RPBE//rev-vdW-DF2 predicts that the elementary step CC(O)CHCO* + * → OCCHCO* + C* on Ru(10-11) has an activation energy from the adsorbed reactant of 0.49 eV.